DFT results

compound; system; functional; remark; result
electron-induced heterolytic cleavage SiF₂Cl₂ → SiFCl₂⁺ + F⁻ in the gas phase; -; PBE0-D3(BJ)//ωB97X-D3(BJ); not checked against measurements; reaction threshold energy from thermochemistry at 0 K 11.52 eV
2H-WS₂; W-site Ni (Ni(W)); r2SCAN+rVV10 with HSE06 band edges; "less sure for a partly filled d or f shell; a lower state may be missing; this method missed its lab check"; "trap level Et − Ev (0/-1) 0.69 eV; trap depth Ec − Et (0/-1) 0.89 eV"